crystal; space group; method; result
Zr5BiAs2; I4/mcm; DFT-r2SCAN; "Bader volume averaged over Zr sites 17.7 Å^3; Bader volume averaged over Bi sites 31.8 Å^3; Bader volume averaged over As sites 23.2 Å^3"
Ca6Bi3O; Cmc2_1; r2SCAN+rVV10; "Bader volume averaged over Ca sites 17.5 Å^3; Bader volume averaged over Bi sites 67.4 Å^3; Bader volume averaged over O sites 22.8 Å^3"
InGa5; Immm; DFT-r2SCAN; "Bader volume averaged over In sites 26.1 Å^3; Bader volume averaged over Ga sites 19.1 Å^3"
K2BaCd2Te4; C2/m; r2SCAN+rVV10 shifted to the HSE06 gap; "n (λ = 589 nm, E at 4° to a) 2.62; index of refraction along b at a wavelength of 589 nm 2.68; refractive index at 589 nm nearly normal to the ab plane 2.84"
K9Sm3Si12O32F2; P-1; DFT-r2SCAN; "11 component of the elastic stiffness tensor in Voigt notation 101 GPa; 12 component of the elastic stiffness tensor in Voigt notation 30.3 GPa; 13 component of the elastic stiffness tensor in Voigt notation 29.2 GPa; 22 component of the elastic stiffness tensor in Voigt notation 106 GPa; 23 component of the elastic stiffness tensor in Voigt notation 42.3 GPa; 33 component of the elastic stiffness tensor in Voigt notation 100 GPa"
Mg3Rh5Si6; Pmmn; DFT-r2SCAN; "Im ε_inter at ħω = 0.5 eV 72; Im ε_inter at ħω = 0.75 eV 51; Im ε_inter at ħω = 1 eV 35; Im ε_inter at ħω = 1.25 eV 30; Im ε_inter at ħω = 1.5 eV 23; Im ε_inter at ħω = 2 eV 15"
Ag2FeSnS4; I-42m; DFT-r2SCAN; "per-atom electron population of the occupied Ag(4d) states 9.8; silver 4d band centre (filled states only, valence band top at zero) -3.64 eV; per-atom electron population of the occupied Fe(3d) states 6.4; iron 3d band centre (filled states only, valence band top at zero) -3.13 eV; per-atom electron population of the occupied Sn(5s) states 1.2; tin 5s band centre (filled states only, valence band top at zero) -9.02 eV"
NaNS2O4F2; P2_1/c; DFT-r2SCAN; electron effective mass m* 0.65 m_e
Sc4RhPdGa2; R-3m; DFT-r2SCAN; "Im ε_inter at ħω = 0.5 eV 66; Im ε_inter at ħω = 0.75 eV 19; Im ε_inter at ħω = 1 eV 9.4; Im ε_inter at ħω = 1.25 eV 8.2; Im ε_inter at ħω = 1.5 eV 8.5; Im ε_inter at ħω = 2 eV 6.7"
MgAu5Zn; P4/mmm; DFT-r2SCAN; "per-atom electron population of the occupied Au(5d) states 9.8; Au 5d-band center vs. EF (occupied states) -4.76 eV; per-atom electron population of the occupied Zn(3d) states 10; Zn 3d-band center vs. EF (occupied states) -7.76 eV"
MoMn4Ir; F-43m; DFT-r2SCAN; net magnetization 0.00 μ_B/atom
Ca4PtAg3; Pm; DFT-r2SCAN; "Bader volume averaged over Ca sites 15.5 Å^3; Bader volume averaged over Pt sites 38.2 Å^3; Bader volume averaged over Ag sites 34.7 Å^3"
Ta2CrB2; P4/mbm; DFT-r2SCAN; "Bader volume averaged over Ta sites 12.4 Å^3; Bader volume averaged over Cr sites 11.1 Å^3; Bader volume averaged over B sites 10.2 Å^3"
Nd2NiO4; P42/ncm; r2SCAN+U; splitting between the top valence band and the next same-spin band 0.00 eV
Pd12Cu6Al; R-3; DFT-r2SCAN; "mean net atomic charge of Pd from Bader analysis -0.28 e; mean net atomic charge of Cu from Bader analysis 0.25 e; mean net atomic charge of Al from Bader analysis 1.85 e"
MnRhTiS4; Cm; DFT-r2SCAN; "ρλ along the worst axis 159 ×10⁻¹⁶ Ω m²; transport spin polarization Pt -98 %"